| formula | case | method | remark | final-state contribution to the O 1s core-level shift relative to the substrate peak [eV] |
|---|---|---|---|---|
| hydroxylated wz-ZnO(0001) (5.6 μ-OH nm⁻²) | O atom (in C2H5O3Zn; bonded to 2 O) of the adsorbed product of the step O-ZnEt* + O3 → O-Zn(CH2CH2-OOOH)* (earlier: ZnEt2 binds at O-H and loses Et as C2H6), surface coverage 0.92 nm⁻² | r²SCAN ΔSCF on r²SCAN+rVV10 geometries | its lab check passed, but had no case like this; the slab has an unscreened polarization field; the product may have lower forms; less sure, as electrons probably drifted into a level that the hole pulls down | 0.55 |